Computed values

With PBE0-D3(BJ)/SMD//B3LYP-D4 with 12 explicit outer waters, we obtain for the ligand exchange [WO2(C3H2O4)(OH)2]²⁻ + C3H4O4 → [WO2(C3H2O4)2]²⁻ + 2 H2O in water (ligand, in any protonation state: malonate) (remark: not checked against measurements, and ωB97M-V/SMD's mean absolute error on binding constants is 2.5 log units) a common logarithm of the reaction equilibrium constant at 25 °C of 1.3.
Calculations on the aqueous equilibrium [Ru(OH)4(H2O)2] + C6H8O7 ⇌ [Ru(C6H5O7)(OH)(H2O)2] + 3 H2O (ligand, in any protonation state: citrate) with ωB97M-V/SMD//B3LYP-D4 with 12 explicit outer waters (remark: not checked against measurements, and ωB97M-V/SMD's mean absolute error on binding constants is 2.5 log units) yield a common logarithm of the reaction equilibrium constant at 25 °C of 7.4 and a ΔrG° at 25 °C of -42.5 kJ/mol.
With ωB97M-V/SMD//B3LYP-D4 with 12 explicit outer waters, we obtain for 1:1 complex formation in water (Ge(OH)4 + C6H6O3 ⇄ Ge(C6H5O3)(OH)3(H2O)) (ligand, in any protonation state: maltolate) (remark: not checked against measurements, and ωB97M-V/SMD's mean absolute error on binding constants is 2.5 log units) a common logarithm of the reaction equilibrium constant at 25 °C of 6.2 and a ΔrG° at 25 °C of -35.6 kJ/mol.
Calculations on the aqueous equilibrium [SiO2(OH)2]²⁻ + C6H6O3 ⇌ [SiO2(C6H5O3)(OH)]²⁻ + H2O (ligand, in any protonation state: maltolate) with ωB97M-V/SMD//B3LYP-D4 with no outer waters (remark: not checked against measurements, and ωB97M-V/SMD's mean absolute error on binding constants is 9.3 log units) yield a common logarithm of the reaction equilibrium constant at 25 °C of -1.7 and a ΔrG° at 25 °C of 10.0 kJ/mol.
Calculations on 1:1 complex formation in water (TeF3(OH) + HF ⇄ TeF4(H2O)) with r2SCAN-D4/SMD//B3LYP-D4 with no outer waters (remark: not checked against measurements, and ωB97M-V/SMD's mean absolute error on binding constants is 9.3 log units) yield a common logarithm of the reaction equilibrium constant at 25 °C of 2.3.
Calculations on the ligand exchange [WO3(C6H4O2)(H2O)]²⁻ + C6H6O2 → [WO2(C6H4O2)2]²⁻ + 2 H2O in water (ligand, in any protonation state: catecholate) with ωB97M-V/SMD//B3LYP-D4 with 12 explicit outer waters (remark: not checked against measurements, and ωB97M-V/SMD's mean absolute error on binding constants is 2.5 log units) yield a common logarithm of the reaction equilibrium constant at 25 °C of 4.5 and a ΔrG° at 25 °C of -25.6 kJ/mol.
Calculations on the reaction of [Ta(HPO4)(OH)4(H2O)]⁻ with H3PO4 in water to give [Ta(HPO4)(H2PO4)(OH)3]⁻ and 2 H2O (ligand, in any protonation state: phosphate) with PBE0-D3(BJ)/SMD//B3LYP-D4 with 12 explicit outer waters (remark: not checked against measurements, and ωB97M-V/SMD's mean absolute error on binding constants is 2.5 log units) yield a common logarithm of the reaction equilibrium constant at 25 °C of 4.6.
With LC-ωPBE-D3(BJ)/SMD//B3LYP-D4 with no outer waters, we obtain for the ligand exchange [Ge(C3H2O4)(OH)4]²⁻ + C3H4O4 → [Ge(C3H2O4)2(OH)2]²⁻ + 2 H2O in water (ligand, in any protonation state: malonate) (remark: not checked against measurements, and ωB97M-V/SMD's mean absolute error on binding constants is 9.3 log units) a common logarithm of the reaction equilibrium constant at 25 °C of 10.4.
Calculations on the complexation of aqueous TeO(OH)2(H2O) by C6H6O2 to form Te(C6H4O2)(OH)2 plus 2 H2O (ligand, in any protonation state: catecholate) with ωB97M-V/SMD//B3LYP-D4 with no outer waters (remark: not checked against measurements, and ωB97M-V/SMD's mean absolute error on binding constants is 9.3 log units) yield a common logarithm of the reaction equilibrium constant at 25 °C of 4.3 and a ΔrG° at 25 °C of -24.7 kJ/mol.
Calculations on the reaction [Hf(OH)4(H2O)2] + C6H6O ⇌ [Hf(C6H5O)(OH)3(H2O)2] + H2O in aqueous solution (ligand, in any protonation state: phenolate) with DLPNO-CCSD(T)/CBS//B3LYP-D4 plus ωB97M-V/SMD solvation with no outer waters (remark: not checked against measurements, and ωB97M-V/SMD's mean absolute error on binding constants is 9.3 log units) yield a common logarithm of the reaction equilibrium constant at 25 °C of 1.3.